Calculated properties

Y3Ru2Ga (P4/mmm) by PBEsol → incompressibility 100 GPa
LuGaO3 (R-3c) by HSE06 → min. optical phonon freq. at Γ (imag. as negative) -141.8 cm-1
Sc2AlN3 (C2/m), +2.25% shear strain between [010] and [100] by LDA → strain-induced change in total energy 2.387 meV atom⁻¹, shear stress σ_s 3.396 GPa
Sr2RuAlO6 (Fm-3m), +1.5% biaxial strain in the (001) plane by MS1 (remark: not the ground state) → total magnetic moment per atom 0.30 μB per atom
Ga5AlP6 (C222) by HSE06 → calculated minimum direct energy gap 2.307 eV
Cd2Mg3S2Te3 (R3m), -1% biaxial strain in the (0001) plane by HISS → volume per atom 29.3 Å³ per atom
C15 NbCr2 (Fd-3m), -1.6% uniaxial strain along [001] by AM05 → electronic density of states near the Fermi level (within about 0.2 eV) 1.150 states/eV per atom, strain-induced change in total energy 1.724 meV atom⁻¹, axial stress under uniaxial loading (tensile positive) -2.430 GPa
ZnHgAl (P4/nmm) by optPBE-vdW → volume per atom 20.1 Å³ per atom
AgTlInAlF6 (F-43m) by r2SCAN (remark: doubtful: the cell and its end members may not have kept one structure) → mixing energy relative to AgTl2AlF6 and AgIn2AlF6 in the Fm-3m structure -0.153 meV atom⁻¹
ordered Ba0.75Sr0.25C2 (C2) by TASK → electron effective mass m* 0.57 m₀
Zr4RuCu (Cmmm), +1% biaxial strain in the (100) plane, other dimensions held by HSE06 → calculated band-gap energy 0.00 eV
Zr2Cu3In2 (R-3m) by r2SCAN → volume per atom 18.5 Å³ per atom